PBE predicts that the (101) face of gamma-TiAl in P4/mmm (13.9 Å thick film) has a surface energy per unit area of 1.70 J/m2.